First-principles data

At the r2SCAN meta-GGA level, MnRu2Ga (R-3m) (-1.5% biaxial strain in the (10-10) plane) shows a net magnetization of 0.00 μB per atom. At the SCAN+rVV10 level, Au2CoGeS4 (Pmn2_1, No. 31) (spin-polarized, FM) shows a net magnetization of 0.38 μB per atom. At the HSE06 hybrid DFT level, Fe2Mn2Pd3 (R3m, No. 160) (remark: not the ground state) shows a net magnetization of 2.18 μB per atom. According to SOGGA, hcp cobalt metal (P6_3/mmc, No. 194) (all spins aligned parallel) has a net magnetization of 1.53 μB per atom. In the lab, Co (P63/mmc) shows a saturation moment per atom of 1.72 μB (bulk). According to DFT (PBEsol), Ti2Co3Mg2 (R3m, No. 160) (lattice parameters set to Ti2Co3Al2 values) has a net magnetization of 0.19 μB per atom. According to DFT (PBEsol), TiW2NbCo8 (P3m1, No. 156) has a net magnetization of 0.16 μB per atom. According to LAK, FeGe2 (I4/mcm) has a net magnetization of 0.69 μB per atom. According to DFT (PBEsol), MnFePd2 (I4/mmm, No. 139) (lattice parameters set to TiFePd2 values) has a net magnetization of 1.82 μB per atom. According to DFT (PBEsol), HfMn3Ga8 (P3m1, No. 156) (under 6 GPa) has a net magnetization of 0.75 μB per atom. According to TM, Co5Ni6Al (Immm) has a net magnetization of 0.96 μB per atom. At the DFT (PBEsol) level, FeSb2O6 (P-31m, No. 162) (P-31m-ordered, unlike-pair fraction 33%) shows a net magnetization of 0.22 μB per atom. According to optB86b-vdW, CrNi3 (Pmmm) has a net magnetization of 0.08 μB per atom. At the SOGGA level, Fe3As (Pm-3m, No. 221) shows a net magnetization of 1.53 μB per atom. According to rVV10, molysite (FeCl3) (R-3) (remark: not the ground state) has a net magnetization of 1.25 μB per atom. At the DFT (PBEsol) level, Ta3Co4Cu (Pmmm) shows a net magnetization of 0.10 μB per atom. According to r²SCAN+rVV10, TiMn2Te6 (C2/m, No. 12) (shear strain of +3% between the [010] and [001] directions) has a net magnetization of 0.68 μB per atom. At the DFT (PBEsol) level, MnAu2Al (Pmmm, No. 47) shows a net magnetization of 0.00 μB per atom. In experiments on MnAu2Al (L21, Fm-3m), the saturation moment per atom is 1.05 μB (spontaneous magnetisation at 4.2 or 5 K). According to DFT-LDA, BaCrS2 (P4/nmm, No. 129) (+3% (001) biaxial strain) has a net magnetization of 0.97 μB per atom. At the HSE06 hybrid DFT level, CeZnPO (R-3m, No. 166) (+0.75% (10-10) biaxial strain) shows a net magnetization of 0.25 μB per atom. According to DFT (PBEsol), Ru4CoNi3 (Imm2, No. 44) has a net magnetization of 0.14 μB per atom. At the PBEsol0 level, Zn4MnSe4Te (I-4) shows a net magnetization of 0.50 μB per atom. At the DFT-LDA level, NpSi (P21/m) (+4.5% biaxial strain in the (100) plane, other dimensions held) shows a net magnetization of 0.00 μB per atom. At the DFT (PBEsol) level, Mo2FeGaN (P4/mmm, No. 123) (lattice parameters set to Cr2FeGaN values) shows a net magnetization of 0.22 μB per atom. According to HSE06 hybrid DFT, Gd2B3C2 (Cmmm, No. 65) (+0.75% strain applied along the [001] axis) has a net magnetization of 2.06 μB per atom.